Calculated properties

Ge (germanium), V(Ge)–H(i), at the measured lattice, charge 0, spin 1/2, about Cs symmetry, nucleus: Ge with 4 Ge at 2.45 to 2.48 Å, 2.48 Å from the atom with the most spin, mean of 2 alike / HSE06 (remark: probably depends on the cell's size; sensitive to the k-mesh; rough, as it's sensitive to the k-mesh; the isotropic part lacks core polarization) / isotropic component of the germanium-73 hyperfine tensor: -6.06 MHz / ⁷³Ge axial hyperfine parameter b (defined by A∥ = a + 2b): -2.42 MHz